Relaxed structures from a DFT study of interstitial H in amorphous In-Ga-Sn oxide (In:Ga:Sn = 1:1:1)

They can include metastable forms and reference structures, such as a clean host or a free molecule. Learned potentials proposed many of the starting structures, and made any amorphous part.

A periodic cell (Ga19HIn19O95Sn19, charge +1), relaxed in r2SCAN:
153
Lattice="12.4756 0 0 0 12.4756 0 0 0 12.4756" pbc="T T T"
O 8.194 7.68 0.021
O 12.451 10.075 0.133
Sn 9.832 6.429 0.211
O 11.203 0.247 0.259
In 2.057 10.443 0.329
Sn 7.602 1.372 0.548
O 4.184 1.828 0.502
O 3.442 5.83 0.466
Sn 4.029 3.851 0.57
Sn 0.408 4.218 0.719
Ga 7.135 4.674 0.735
O 3.844 11.566 0.889
O 2.102 3.143 0.988
In 4.661 7.523 0.969
Ga 10.585 1.849 1.085
O 11.518 5.65 1.056
O 9.571 10.287 1.074
O 8.941 4.942 1.31
O 6.239 0.235 1.389
O 2.925 8.646 1.357
O 5.904 9.184 1.417
Sn 2.576 1.138 1.539
O 6.135 6.021 1.619
Sn 11.27 9.253 1.604
O 6.989 2.954 1.664
In 7.985 8.915 1.754
O 9.077 0.818 1.921
Sn 5.461 11.004 2.044
O 0.747 1.23 2.398
O 11.242 3.143 2.397
O 1.144 5.17 2.414
O 9.812 7.869 2.362
O 0.226 8.07 2.513
O 1.659 10.751 2.506
O 4.354 3.813 2.579
Ga 12.213 6.32 2.676
Ga 1.892 8.94 2.85
Ga 9.731 4.312 2.988
O 7.431 10.602 3.039
O 3.855 0.979 3.13
In 5.648 2.098 3.067
O 11.347 10.421 3.336
Ga 8.398 12.196 3.26
In 0.292 11.95 3.518
Ga 0.122 2.541 3.629
In 2.811 4.751 3.666
O 10.818 5.748 3.714
O 7.375 7.814 3.67
In 6.22 6.06 3.759
O 4.69 10.811 3.822
O 8.276 5.361 3.872
O 4.19 6.41 3.926
O 6.892 0.588 4.007
O 9.183 2.924 4.156
Sn 9.336 7.139 4.252
O 1.489 3.321 4.55
O 2.165 8.672 4.615
O 1.831 0.413 4.747
O 11.819 1.255 4.696
O 9.57 12.043 4.689
Sn 3.601 12.152 4.733
O 5.904 3.051 4.993
O 9.209 9.077 4.978
In 6.985 9.315 5.071
O 1.926 5.896 5.28
In 7.78 3.868 5.376
Sn 10.634 10.407 5.356
In 9.945 1.517 5.569
Sn 3.446 7.283 5.63
O 4.971 8.636 5.616
O 0.069 11.215 5.689
Ga 6.63 0.153 5.775
O 11.732 4.052 6.009
O 6.698 5.543 5.964
O 11.885 8.795 6.025
O 4.801 0.759 6.05
O 9.868 6.662 6.157
O 3.102 10.788 6.178
Sn 1.311 9.625 6.277
O 6.274 10.9 6.295
In 0.656 0.745 6.411
O 3.526 4.116 6.383
Sn 1.213 4.346 6.395
O 8.06 0.996 6.504
Sn 4.853 2.687 6.703
Ga 4.663 9.984 6.831
O 9.162 3.243 6.902
O 7.409 8.241 6.925
O 2.275 8.047 7.102
Sn 10.381 4.91 7.192
O 4.554 6.623 7.282
Ga 11.046 7.76 7.265
O 9.973 10.739 7.3
O 11.272 1.071 7.498
O 1.084 2.571 7.468
Sn 6.704 6.501 7.732
O 11.835 6.223 7.794
O 2.114 0.27 7.862
Ga 8.131 2.051 8.035
O 6.353 2.499 8.027
O 1.704 5.066 8.277
O 8.643 5.588 8.303
In 8.608 9.294 8.276
O 1.138 10.039 8.281
Sn 3.705 5.152 8.372
O 3.921 2.917 8.638
O 4.212 9.712 8.597
Ga 12.039 2.42 8.728
Ga 2.474 1.795 8.898
O 11.12 3.993 8.934
O 10.387 8.406 8.853
In 10.727 11.958 8.856
O 5.682 5.058 8.975
O 8.6 0.622 9.222
In 2.347 8.382 9.182
O 7.333 10.523 9.255
O 7.049 7.714 9.442
Sn 2.116 11.417 9.384
O 8.357 3.149 9.74
In 12.302 5.728 9.761
O 3.297 6.613 9.85
O 1.034 2.241 10.03
Ga 8.972 4.914 9.987
O 0.269 11.937 10.032
O 3.332 0.44 10.064
O 11.005 1.385 10.108
In 6.029 3.28 10.072
O 0.583 7.69 10.113
In 5.649 9.434 10.074
Ga 7.33 12.037 10.308
O 10.312 10.69 10.519
Ga 9.295 1.762 10.632
In 11.628 9.045 10.703
H 2.495 3.447 10.849
O 2.571 9.997 10.752
O 10.386 5.688 10.87
O 3.303 3.978 10.986
O 6.461 1.393 11.095
Ga 7.008 7.071 11.193
O 5.866 11.205 11.175
O 7.745 5.383 11.344
Ga 2.639 5.789 11.303
Sn 0.154 0.958 11.417
O 0.928 5.165 11.475
O 5.376 7.856 11.486
In 4.607 0.252 11.698
O 8.523 12.448 11.726
O 5.742 4.057 12.04
Ga 10.011 11.411 12.202
O 9.195 2.471 12.339
O 1.71 0.205 12.448
O 11.964 2.651 12.407
O 10.929 8.055 12.405

A periodic cell (Ga19HIn19O95Sn19, charge +1), relaxed in HSE06:
153
Lattice="12.4756 0 0 0 12.4756 0 0 0 12.4756" pbc="T T T"
O 8.195 7.662 0.042
Sn 9.823 6.415 0.205
O 12.46 10.046 0.151
O 11.195 0.258 0.255
In 2.059 10.442 0.335
O 3.459 5.83 0.443
Sn 7.586 1.367 0.546
O 4.16 1.829 0.488
Sn 4.027 3.85 0.57
Sn 0.415 4.227 0.702
Ga 7.119 4.676 0.754
O 3.855 11.538 0.86
O 2.097 3.155 0.979
O 11.506 5.63 1.046
In 4.664 7.532 0.953
Ga 10.571 1.854 1.083
O 9.582 10.28 1.065
O 6.241 0.186 1.332
O 8.929 4.946 1.313
O 2.931 8.641 1.365
O 5.913 9.179 1.433
Sn 2.563 1.165 1.532
O 6.121 6.023 1.639
Sn 11.269 9.254 1.615
O 6.956 2.937 1.662
In 7.993 8.922 1.762
O 9.057 0.814 1.913
Sn 5.454 10.996 2.036
O 0.758 1.227 2.422
O 11.222 3.126 2.409
O 1.14 5.18 2.393
O 9.812 7.9 2.394
O 0.221 8.068 2.51
O 1.659 10.74 2.509
O 4.318 3.804 2.574
Ga 12.205 6.32 2.655
Ga 1.89 8.934 2.851
Ga 9.73 4.319 2.993
O 7.431 10.602 3.037
O 3.848 0.982 3.11
In 5.63 2.122 3.093
O 11.358 10.43 3.34
Ga 8.388 12.194 3.254
In 0.313 11.945 3.526
Ga 0.111 2.534 3.635
In 2.796 4.765 3.66
O 10.812 5.759 3.695
O 7.393 7.828 3.691
In 6.231 6.096 3.77
O 4.684 10.841 3.806
O 8.277 5.379 3.878
O 6.877 0.592 3.987
O 4.204 6.389 3.956
O 9.178 2.942 4.17
Sn 9.344 7.145 4.262
O 1.471 3.344 4.539
O 2.164 8.662 4.617
O 11.816 1.259 4.718
O 9.568 12.041 4.68
Sn 3.601 12.166 4.722
O 1.835 0.415 4.76
O 5.921 3.044 5.02
O 9.226 9.075 5.012
In 6.995 9.309 5.093
O 1.952 5.882 5.296
In 7.783 3.887 5.38
Sn 10.646 10.415 5.353
In 9.932 1.514 5.555
Sn 3.452 7.281 5.634
O 4.972 8.636 5.61
O 0.081 11.211 5.681
Ga 6.627 0.157 5.756
O 4.8 0.768 6.031
O 11.741 4.081 6.024
O 6.721 5.561 5.968
O 11.9 8.813 6.041
O 9.894 6.655 6.152
O 3.108 10.792 6.156
Sn 1.326 9.629 6.274
O 6.272 10.904 6.281
In 0.656 0.738 6.42
O 3.542 4.092 6.396
Sn 1.219 4.335 6.394
O 8.054 1.002 6.492
Sn 4.86 2.675 6.722
Ga 4.657 9.984 6.82
O 9.159 3.248 6.9
O 7.408 8.242 6.941
O 2.294 8.062 7.099
Sn 10.387 4.909 7.203
O 4.563 6.607 7.268
Ga 11.065 7.759 7.262
O 9.996 10.756 7.295
O 11.281 1.061 7.512
O 1.078 2.566 7.462
Sn 6.702 6.497 7.735
O 11.823 6.222 7.818
O 2.103 0.267 7.877
Ga 8.126 2.052 8.027
O 6.346 2.482 8.043
In 8.641 9.3 8.235
O 1.718 5.056 8.255
Sn 3.706 5.144 8.347
O 8.647 5.583 8.298
O 1.17 10.049 8.27
O 3.913 2.903 8.635
O 4.239 9.685 8.585
Ga 12.036 2.417 8.728
O 10.394 8.419 8.837
Ga 2.468 1.79 8.906
O 11.129 3.994 8.935
In 10.742 11.957 8.866
O 5.671 5.033 8.952
O 8.582 0.626 9.218
In 2.341 8.388 9.18
O 7.403 10.472 9.295
O 7.026 7.676 9.438
Sn 2.095 11.426 9.4
O 8.358 3.15 9.739
In 12.288 5.738 9.771
O 3.281 6.605 9.829
O 1.022 2.233 10.03
Ga 8.962 4.917 9.983
In 5.677 9.423 10.04
O 0.263 11.957 10.035
O 3.304 0.434 10.088
O 10.991 1.385 10.117
In 6.044 3.288 10.084
O 0.567 7.7 10.1
Ga 7.349 12.02 10.292
O 10.348 10.694 10.53
Ga 9.279 1.756 10.634
In 11.621 9.03 10.734
O 2.535 9.998 10.745
H 2.494 3.437 10.861
O 10.373 5.693 10.868
O 3.296 3.967 10.997
O 6.467 1.423 11.124
O 5.84 11.236 11.072
Ga 7.013 7.072 11.197
O 7.74 5.384 11.344
Ga 2.65 5.775 11.286
Sn 0.145 0.965 11.422
O 0.929 5.179 11.47
O 5.397 7.885 11.49
In 4.615 0.255 11.7
O 8.521 12.447 11.716
O 5.734 4.07 12.047
Ga 10.01 11.418 12.202
O 9.18 2.457 12.343
O 11.971 2.652 12.423
O 10.919 8.041 12.427
O 1.683 0.211 12.473

A periodic cell (Ga19In19O95Sn19), relaxed in r2SCAN:
152
Lattice="12.4756 0 0 0 12.4756 0 0 0 12.4756" pbc="T T T"
O 1.702 0.209 0
O 8.218 7.724 0.052
Sn 9.831 6.398 0.159
O 12.441 10.07 0.155
O 11.184 0.253 0.293
In 2.046 10.438 0.352
Sn 4.122 3.806 0.539
O 3.489 5.78 0.457
Sn 7.571 1.4 0.591
O 4.237 1.779 0.579
Sn 0.499 4.235 0.642
Ga 7.207 4.661 0.861
O 3.837 11.539 0.917
O 2.155 3.136 0.986
O 11.558 5.629 0.989
In 4.646 7.486 0.998
Ga 10.57 1.861 1.12
O 9.561 10.295 1.108
O 8.996 4.953 1.357
O 2.922 8.638 1.382
O 6.265 0.212 1.454
O 5.893 9.153 1.462
Sn 2.57 1.158 1.563
Sn 11.258 9.254 1.626
O 6.178 6.028 1.67
O 7.077 2.935 1.834
In 7.982 8.907 1.792
O 9.068 0.8 1.943
Sn 5.451 10.982 2.061
O 0.74 1.228 2.425
O 11.203 3.12 2.445
O 1.162 5.17 2.378
O 9.818 7.897 2.409
O 0.216 8.059 2.515
O 1.637 10.743 2.523
O 4.378 3.802 2.581
Ga 12.212 6.299 2.624
Ga 1.874 8.932 2.859
Ga 9.747 4.297 3.043
In 5.636 2.08 3.114
O 7.423 10.588 3.082
O 3.834 0.976 3.171
Ga 8.377 12.199 3.286
O 11.339 10.421 3.369
In 0.283 11.95 3.546
Ga 0.091 2.536 3.644
In 2.818 4.744 3.637
O 10.839 5.753 3.702
O 7.385 7.807 3.706
In 6.222 6.064 3.804
O 4.677 10.804 3.84
O 8.293 5.354 3.9
O 4.183 6.426 3.905
O 6.881 0.573 4.063
O 9.187 2.911 4.214
Sn 9.349 7.138 4.269
O 1.476 3.324 4.532
O 2.144 8.688 4.628
O 11.806 1.248 4.729
O 9.541 12.042 4.731
O 1.82 0.396 4.781
Sn 3.593 12.139 4.76
O 5.899 3.038 5.033
O 9.203 9.077 5.021
In 6.981 9.322 5.086
O 1.92 5.894 5.252
In 7.773 3.859 5.402
Sn 10.62 10.413 5.389
In 9.928 1.506 5.628
Sn 3.426 7.294 5.612
O 4.957 8.648 5.599
O 0.056 11.216 5.724
Ga 6.626 0.147 5.83
O 11.705 4.072 5.984
O 6.705 5.55 5.97
O 4.787 0.743 6.078
O 11.87 8.803 6.065
O 9.861 6.664 6.172
O 3.098 10.785 6.218
O 3.526 4.119 6.347
Sn 1.299 9.625 6.307
O 6.268 10.89 6.334
In 0.647 0.746 6.443
Sn 1.193 4.341 6.368
O 8.03 1.025 6.565
Sn 4.831 2.67 6.723
O 9.137 3.255 6.945
Ga 4.659 9.961 6.855
O 7.381 8.247 6.951
O 2.269 8.043 7.112
Sn 10.373 4.91 7.206
O 4.558 6.634 7.234
Ga 11.02 7.767 7.299
O 9.941 10.751 7.33
O 11.241 1.055 7.52
O 1.044 2.587 7.461
O 11.817 6.231 7.805
Sn 6.706 6.497 7.752
O 2.08 0.303 7.919
Ga 8.076 2.092 8.106
O 6.286 2.48 8.103
O 1.693 5.084 8.232
Sn 3.697 5.171 8.306
O 8.636 5.606 8.319
In 8.57 9.309 8.306
O 1.143 10.042 8.304
O 3.862 2.922 8.589
O 4.219 9.659 8.616
Ga 12.001 2.402 8.735
O 11.126 3.991 8.924
O 5.673 5.062 8.941
O 10.349 8.421 8.876
In 10.652 11.973 8.903
Ga 2.438 1.836 8.985
In 2.34 8.377 9.209
O 8.564 0.623 9.257
O 7.297 10.547 9.281
Sn 2.073 11.435 9.419
O 7.051 7.725 9.473
In 12.367 5.714 9.748
O 8.361 3.155 9.766
O 3.301 6.591 9.805
O 0.945 2.201 10.02
Ga 8.97 4.906 9.994
O 3.308 0.45 10.099
O 10.959 1.37 10.146
In 5.733 3.281 10.136
O 0.545 7.715 10.085
In 5.639 9.421 10.109
O 0.227 11.903 10.088
Ga 7.279 12.062 10.349
O 10.266 10.689 10.564
Ga 9.255 1.774 10.668
In 11.602 9.053 10.724
O 10.434 5.671 10.836
O 2.57 10.01 10.771
O 3.692 3.909 10.968
O 6.404 1.363 11.099
Ga 2.841 5.561 11.214
Ga 7.036 7.096 11.235
O 5.848 11.171 11.238
Sn 0.128 0.956 11.446
O 1.062 5.11 11.397
O 7.858 5.457 11.412
O 5.378 7.83 11.517
In 4.575 0.223 11.725
O 8.486 12.469 11.765
O 5.965 3.918 12.178
Ga 9.971 11.432 12.24
O 9.176 2.483 12.382
O 10.924 8.044 12.426
O 11.975 2.653 12.451

A periodic cell (Ga19HIn19O95Sn19, charge -1), relaxed in r2SCAN:
153
Lattice="12.4756 0 0 0 12.4756 0 0 0 12.4756" pbc="T T T"
O 1.668 0.182 0.014
O 5.885 4.067 0
Sn 9.715 6.292 0.074
O 8.067 7.505 0.132
O 12.474 9.96 0.148
O 11.203 0.241 0.233
In 2.088 10.425 0.317
Sn 3.957 3.886 0.438
O 4.173 1.845 0.455
Sn 7.583 1.401 0.565
Sn 0.369 4.269 0.617
O 3.374 5.871 0.597
O 2.03 3.143 0.687
O 3.975 11.377 0.661
In 4.698 7.53 0.912
Ga 10.549 1.844 1.045
O 11.422 5.621 1.023
O 9.548 10.256 1.023
O 6.288 0.011 1.083
Ga 7.058 4.652 1.296
O 2.896 8.617 1.339
O 8.89 4.912 1.393
Sn 2.503 1.282 1.467
Sn 11.233 9.204 1.597
In 7.965 8.851 1.782
O 5.859 9.015 1.81
O 9.069 0.753 1.867
O 7.078 2.84 1.93
O 6.034 6.001 1.975
Sn 5.437 10.939 2.008
O 0.694 1.287 2.354
O 11.096 3.103 2.391
O 1.093 5.112 2.354
O 4.072 3.651 2.464
O 9.794 7.943 2.478
O 0.201 8.026 2.512
O 1.71 10.74 2.529
Ga 12.17 6.269 2.646
Ga 1.884 8.897 2.848
O 3.845 0.82 2.941
O 7.453 10.588 3.038
In 5.497 2.128 3.063
Ga 9.669 4.268 3.085
Ga 8.379 12.191 3.238
O 11.353 10.434 3.296
In 0.311 11.969 3.464
Ga 12.443 2.551 3.594
In 2.755 4.681 3.737
O 10.796 5.72 3.713
O 7.398 7.778 3.8
O 4.731 10.8 3.827
O 6.826 0.583 3.92
O 8.273 5.318 3.989
In 6.153 6.086 4.051
O 4.103 6.317 4.083
O 9.117 2.866 4.229
Sn 9.324 7.122 4.294
O 1.292 3.342 4.478
O 2.179 8.657 4.623
Sn 3.582 12.144 4.644
O 1.847 0.48 4.684
O 11.778 1.2 4.663
O 5.771 3.327 4.748
O 9.537 12.022 4.676
O 9.209 9.083 5.113
In 6.973 9.315 5.101
O 1.737 5.954 5.301
Sn 10.663 10.418 5.309
In 7.684 3.768 5.492
In 9.928 1.467 5.605
O 0.099 11.241 5.628
Ga 6.582 0.158 5.699
O 4.943 8.509 5.708
Sn 3.362 7.161 5.757
O 4.793 0.856 5.863
O 3.276 3.947 5.883
O 11.709 3.993 5.968
O 11.933 8.813 5.984
O 6.736 5.574 6.05
O 3.098 10.823 6.12
O 9.946 6.689 6.154
Sn 1.333 9.658 6.237
O 6.227 10.906 6.287
In 0.694 0.797 6.361
Sn 1.204 4.349 6.395
O 8.017 0.914 6.495
Sn 4.742 2.829 6.481
Ga 4.617 9.964 6.771
O 9.23 3.157 6.908
O 7.356 8.237 6.993
Sn 10.384 4.887 7.103
O 2.254 8.09 7.145
Ga 11.197 7.713 7.222
O 10.069 10.759 7.285
O 6.507 2.943 7.365
O 4.459 6.333 7.372
O 11.312 1.017 7.478
O 1.022 2.611 7.462
O 11.947 6.137 7.682
O 2.169 0.369 7.827
Sn 6.672 6.456 7.823
Ga 8.021 2.088 7.975
In 8.762 9.241 8.112
O 8.72 5.583 8.22
O 1.151 10.159 8.219
O 1.793 5.044 8.343
O 3.877 2.979 8.37
O 4.186 9.77 8.54
Ga 11.966 2.397 8.704
Sn 3.766 5.074 8.846
O 10.494 8.353 8.791
Ga 2.455 1.912 8.914
O 11.079 4.004 8.902
In 10.929 11.877 8.85
O 8.491 0.646 9.121
O 5.801 4.997 9.106
In 2.341 8.485 9.203
Sn 2.179 11.514 9.344
O 6.816 7.586 9.504
O 7.667 10.233 9.475
O 8.429 3.134 9.64
In 12.471 5.689 9.649
Ga 9.226 4.885 9.845
In 5.704 9.495 9.933
O 0.934 2.269 9.98
O 3.346 6.821 9.986
O 0.581 7.704 10.039
O 0.324 11.988 10.014
O 3.244 0.596 10.128
O 10.942 1.329 10.083
Ga 7.495 11.919 10.121
O 5.748 11.576 10.42
O 10.414 10.67 10.518
Ga 9.217 1.685 10.603
In 6.519 3.736 10.56
In 11.596 8.941 10.748
O 2.527 10.07 10.704
O 3.586 4.287 10.847
O 10.565 5.703 10.801
O 7.966 5.342 11.162
O 6.553 1.701 11.258
Ga 6.761 7.013 11.295
Sn 0.155 0.993 11.401
Ga 2.673 5.892 11.386
O 0.961 5.273 11.465
O 8.535 12.447 11.621
In 4.726 0.329 11.653
O 5.55 8.529 11.691
H 5.576 6.14 11.843
Ga 10.003 11.405 12.175
O 9.18 2.457 12.312
O 11.909 2.672 12.379
O 10.784 7.999 12.417

A periodic cell (Ga19HIn19O95Sn19, charge -1), relaxed in HSE06:
153
Lattice="12.4756 0 0 0 12.4756 0 0 0 12.4756" pbc="T T T"
O 1.657 0.194 0.016
O 5.879 4.078 0.001
Sn 9.709 6.283 0.06
O 8.081 7.512 0.129
O 11.199 0.247 0.217
O 0.008 9.939 0.159
In 2.094 10.423 0.327
O 4.143 1.854 0.436
Sn 3.959 3.892 0.439
Sn 7.58 1.405 0.564
Sn 0.377 4.276 0.607
O 3.393 5.878 0.574
O 2.034 3.16 0.715
O 3.976 11.38 0.669
In 4.699 7.543 0.904
Ga 10.546 1.845 1.036
O 11.411 5.597 1.01
O 9.57 10.249 1.007
O 6.267 0.039 1.081
Ga 7.045 4.662 1.302
O 2.9 8.616 1.35
O 8.878 4.922 1.389
Sn 2.491 1.294 1.46
Sn 11.235 9.207 1.605
In 7.974 8.861 1.781
O 5.875 9.031 1.763
O 9.06 0.758 1.859
O 7.062 2.842 1.916
O 6.039 6.019 1.985
Sn 5.46 10.945 1.996
O 1.096 5.134 2.33
O 0.699 1.265 2.368
O 11.082 3.084 2.397
O 4.088 3.679 2.457
O 0.191 8.024 2.509
O 9.786 7.972 2.5
O 1.69 10.725 2.523
Ga 12.161 6.268 2.621
Ga 1.878 8.891 2.853
O 3.815 0.877 2.952
O 7.451 10.61 2.978
In 5.495 2.142 3.064
Ga 9.665 4.275 3.078
Ga 8.375 12.194 3.23
O 11.355 10.434 3.307
In 0.319 11.955 3.476
Ga 12.437 2.53 3.589
In 2.754 4.681 3.733
O 10.785 5.73 3.688
O 7.399 7.796 3.822
O 4.712 10.84 3.79
O 6.826 0.587 3.915
O 8.268 5.336 3.985
In 6.16 6.109 4.053
O 4.117 6.296 4.118
O 9.112 2.889 4.238
Sn 9.326 7.123 4.293
O 1.268 3.369 4.447
O 2.168 8.641 4.627
Sn 3.583 12.165 4.634
O 1.838 0.462 4.697
O 11.773 1.2 4.68
O 9.535 12.017 4.671
O 5.785 3.307 4.759
O 9.219 9.079 5.126
In 6.994 9.27 5.179
O 1.772 5.931 5.328
Sn 10.663 10.418 5.316
In 7.684 3.787 5.493
In 9.913 1.469 5.589
O 0.097 11.228 5.63
Ga 6.588 0.154 5.688
O 4.945 8.502 5.731
Sn 3.372 7.148 5.774
O 4.796 0.85 5.861
O 3.266 3.875 5.852
O 11.732 4.015 5.992
O 11.935 8.825 6.011
O 6.752 5.592 6.054
O 9.962 6.674 6.138
O 3.098 10.822 6.089
Sn 1.341 9.652 6.235
O 6.222 10.898 6.261
In 0.687 0.777 6.37
Sn 1.226 4.319 6.387
O 8.016 0.92 6.488
Sn 4.749 2.816 6.477
Ga 4.601 9.972 6.766
O 9.231 3.167 6.898
O 7.383 8.225 7.032
Sn 10.398 4.888 7.111
O 2.283 8.106 7.147
Ga 11.178 7.716 7.225
O 10.074 10.758 7.293
O 6.504 2.945 7.358
O 4.464 6.291 7.366
O 11.318 1.003 7.486
O 1.022 2.59 7.452
O 11.921 6.151 7.713
O 2.158 0.354 7.835
Sn 6.681 6.438 7.839
Ga 8.019 2.099 7.966
In 8.769 9.254 8.147
O 8.729 5.579 8.216
O 1.178 10.16 8.212
O 1.796 5.022 8.33
O 3.867 2.977 8.353
O 4.2 9.775 8.539
Ga 11.967 2.389 8.697
Sn 3.763 5.061 8.846
O 10.484 8.36 8.795
Ga 2.455 1.898 8.905
O 11.087 3.998 8.901
In 10.949 11.866 8.852
O 8.447 0.667 9.127
O 5.799 4.987 9.117
In 2.333 8.49 9.205
Sn 2.17 11.514 9.353
O 6.809 7.575 9.504
O 7.645 10.25 9.466
O 8.433 3.142 9.64
In 0 5.697 9.647
Ga 9.237 4.884 9.838
In 5.701 9.501 9.934
O 0.929 2.247 9.971
O 3.318 6.807 9.962
O 0.573 7.714 10.037
O 0.322 11.99 10.014
O 3.248 0.582 10.12
O 10.933 1.319 10.08
Ga 7.478 11.931 10.13
O 10.433 10.661 10.518
O 5.747 11.571 10.461
Ga 9.208 1.683 10.597
In 6.54 3.749 10.575
O 2.511 10.073 10.703
O 3.584 4.288 10.846
O 10.568 5.706 10.796
In 11.595 8.926 10.779
O 7.985 5.347 11.16
O 6.559 1.718 11.271
Ga 6.766 7.021 11.297
Sn 0.148 0.992 11.395
Ga 2.678 5.885 11.376
O 0.964 5.272 11.458
O 8.534 12.442 11.617
In 4.714 0.332 11.663
O 5.524 8.51 11.665
H 5.598 6.134 11.865
Ga 10.004 11.407 12.164
O 9.18 2.445 12.307
O 11.932 2.667 12.392
O 10.787 7.982 12.439

A periodic cell (Ga19HIn19O95Sn19, charge +1), relaxed in r2SCAN:
153
Lattice="12.4756 0 0 0 12.4756 0 0 0 12.4756" pbc="T T T"
O 8.205 7.692 0.047
O 11.214 0.298 0.138
O 12.452 10.089 0.171
Sn 9.84 6.452 0.296
In 2.055 10.449 0.35
O 4.173 1.838 0.415
Sn 7.628 1.342 0.515
Sn 4.001 3.868 0.468
O 3.426 5.846 0.566
Sn 0.401 4.239 0.757
Ga 7.149 4.662 0.801
O 2.083 3.128 0.852
O 3.847 11.565 0.875
Ga 10.591 1.849 1.033
In 4.677 7.516 0.993
O 9.617 10.277 1.098
O 11.516 5.656 1.155
O 8.959 4.932 1.344
O 6.226 0.263 1.392
O 2.926 8.637 1.362
O 5.899 9.173 1.45
Sn 2.587 1.155 1.485
Sn 11.302 9.234 1.644
O 7.082 2.922 1.686
O 6.151 6.012 1.676
In 7.987 8.922 1.769
O 9.117 0.799 1.894
Sn 5.464 11.01 2.036
O 0.75 1.205 2.352
O 11.206 3.119 2.352
O 1.2 5.136 2.442
O 9.807 7.838 2.381
O 4.3 3.739 2.502
O 1.687 10.715 2.547
O 0.239 8.041 2.571
Ga 12.276 6.276 2.776
Ga 1.925 8.897 2.881
In 5.652 2.095 3.012
Ga 9.746 4.308 3.003
O 7.43 10.608 3.003
O 3.856 0.961 3.081
Ga 8.4 12.185 3.224
O 11.359 10.403 3.363
In 0.321 11.928 3.518
Ga 0.03 2.454 3.573
O 7.363 7.801 3.701
In 2.833 4.575 3.796
O 10.85 5.709 3.801
In 6.209 6.036 3.813
O 4.706 10.808 3.825
O 8.288 5.355 3.901
O 6.921 0.604 3.992
O 4.183 6.284 4.053
O 9.242 2.933 4.202
Sn 9.338 7.127 4.271
O 1.175 3.392 4.559
O 2.189 8.595 4.646
O 1.843 0.458 4.731
O 11.782 1.157 4.652
O 9.513 11.982 4.695
Sn 3.609 12.169 4.709
O 5.934 3.103 4.926
O 9.209 9.061 4.998
In 6.963 9.258 5.121
In 7.799 3.858 5.393
O 1.855 5.858 5.358
Sn 10.642 10.393 5.364
In 9.898 1.436 5.541
Ga 6.625 0.123 5.743
Sn 3.417 7.156 5.742
O 0.097 11.197 5.688
O 4.955 8.521 5.759
O 3.311 3.712 5.876
O 4.833 0.769 6
O 6.728 5.535 6.024
O 11.899 8.787 6.041
O 3.101 10.78 6.133
O 9.877 6.688 6.188
Sn 1.337 9.602 6.262
O 6.256 10.869 6.276
In 0.683 0.705 6.407
O 8.026 0.982 6.522
O 11.725 3.815 6.526
Sn 1.295 4.268 6.475
Sn 4.841 2.731 6.608
Ga 4.633 9.979 6.836
O 9.127 3.263 6.954
O 7.407 8.211 6.963
O 2.298 8.064 7.161
O 11.179 1.036 7.342
Sn 10.271 5 7.276
Ga 11.076 7.793 7.315
O 10.009 10.741 7.314
O 4.469 6.322 7.359
O 1.051 2.488 7.639
O 2.23 0.288 7.788
O 11.82 6.231 7.833
Sn 6.664 6.482 7.795
Ga 8.08 2.05 8.036
O 6.324 2.585 8.016
Ga 11.732 2.614 8.267
O 1.752 5.036 8.338
In 8.596 9.312 8.283
O 1.134 10.095 8.258
O 3.867 3.026 8.432
O 8.606 5.656 8.382
O 4.182 9.821 8.624
In 10.802 11.987 8.843
Ga 2.534 1.812 8.858
Sn 3.711 5.133 8.86
O 10.361 8.417 8.884
O 10.927 4.079 9.071
O 5.757 5.146 9.198
In 2.273 8.445 9.222
O 7.325 10.575 9.226
O 8.674 0.669 9.257
Sn 2.218 11.439 9.321
O 7.031 7.763 9.473
O 8.36 3.192 9.747
In 12.289 5.74 9.805
O 11.143 1.545 9.941
O 0.379 12.139 9.896
O 3.452 0.447 9.974
Ga 9.026 4.946 10.044
O 3.247 6.796 10.007
In 6.176 3.326 10.146
O 0.523 7.716 10.109
In 5.646 9.446 10.085
O 1.423 2.388 10.291
Ga 7.362 12.046 10.334
O 10.396 10.746 10.516
Ga 9.434 1.867 10.552
H 1.953 3.088 10.746
In 11.585 9.035 10.741
O 3.39 4.224 10.836
O 2.525 10.045 10.756
O 10.396 5.771 10.942
O 6.5 1.372 11.078
Ga 7.018 7.067 11.213
O 5.893 11.185 11.209
Sn 0.205 1.049 11.364
O 7.765 5.385 11.389
Ga 2.598 5.867 11.42
O 0.89 5.234 11.537
O 5.397 7.863 11.52
In 4.626 0.238 11.675
O 8.496 12.346 11.787
O 5.803 4.011 12.109
Ga 10.037 11.407 12.221
O 9.217 2.443 12.279
O 1.709 0.199 12.414
O 11.956 2.701 12.365
O 10.959 8.054 12.458
